First-principles data

H-passivated Si(111) (one H per top Si) after 7.8 per nm² of H-to-F exchange, one impact of a neutral 25 eV Ar atom, incident along the normal, aimed at a point 0.1 Å from the highest Si atom, on a line that passes 0.10 Å from F 1.6 Å above the top and 0.10 Å from Si at the top, slab at 0 K by RPBE on r2SCAN geometries (remark: not checked against measurements; one trajectory, not a mean) → energy of the relaxed post-impact slab and all outgoing species at rest, relative to the initial slab plus the isolated projectile 7.27 eV